DFT results

Q: What does PBE give for tetragonal In2BAlN4 (I-42m)?
A: The mh* (harmonic average over directions) is 0.286 m₀.